DFT results

r2SCAN predicts that an added Pd atom in titanium(IV) carbide (space group Fm-3m) (kick-out configuration on an C site) has a Bader charge of Pd of -0.58 e, a magnetic moment of Pd of 0 μB, a relaxation volume of 21.0 Å³, a shortest Pd-C distance of 2.09 Å and a shortest Pd-Ti distance of 2.36 Å.
r2SCAN predicts that a Pd-for-Al substitution in AlIr (space group Pm-3m) has a Bader charge of Pd of -0.24 e, a magnetic moment of Pd of 0 μB, a relaxation volume of 3.1 Å³, a shortest Pd-Ir distance of 2.68 Å and a shortest Pd-Al distance of 2.94 Å.
r2SCAN predicts that amorphous Ru<sub>37</sub>Ta<sub>37</sub>N<sub>26</sub> with one added Pd atom (inserted into the largest voids, then relaxed, average over sites) (remark: a learned potential made the glass) has a Bader charge of Pd (at rest) of -0.70 e, a Bader volume of Pd (at rest) of 17.5 Å³, a magnetic moment of Pd (at rest) of 0 μB and a distance from Pd to its nearest atom (at rest) of 2.40 Å.
r2SCAN predicts that Pd diffusing by the vacancy mechanism in tantalum disilicide (space group P6<sub>2</sub>22) (occupying the Ta lattice site, associated with a missing Ta atom) has a Bader charge of Pd (at the transition state) of -0.62 e, a magnetic moment of Pd (at the transition state) of 0 μB, a relaxation volume (at the transition state) of 4.2 Å³, a shortest Pd-Si distance (at the transition state) of 2.51 Å and a shortest Pd-Ta distance (at the transition state) of 2.98 Å.
r2SCAN predicts that amorphous Ti<sub>38</sub>B<sub>25</sub>N<sub>37</sub> with one added Pd atom (inserted into the largest voids, then relaxed, average over sites) (remark: a learned potential made the glass) has a Bader charge of Pd (at rest) of -0.23 e, a Bader volume of Pd (at rest) of 16.4 Å³, a magnetic moment of Pd (at rest) of 0 μB and a distance from Pd to its nearest atom (at rest) of 2.09 Å.
r2SCAN predicts that amorphous TiN with one added Pd atom (inserted into the largest voids, then relaxed, average over sites) (remark: a learned potential made the glass) has a Bader charge of Pd (at rest) of -0.44 e.
r2SCAN predicts that Pd on Ni's site in amorphous Ni50Ta50 (mean over sites) (remark: a learned potential made the glass) has a Bader charge of Pd of -1.08 e, a Bader volume of Pd of 17.1 Å³, a magnetic moment of Pd of 0 μB and a distance from Pd to its nearest atom of 2.46 Å.
r2SCAN gives interstitial Pd (Pd<sub>i</sub>) diffusion in niobium subnitride (space group P-31m) a Bader charge of Pd (in the lowest state) of -0.95 e, a magnetic moment of Pd (in the lowest state) of 0 μB, a relaxation volume (in the lowest state) of 15.7 Å³, a shortest Pd-Nb distance (in the lowest state) of 2.44 Å and a shortest Pd-N distance (in the lowest state) of 2.62 Å.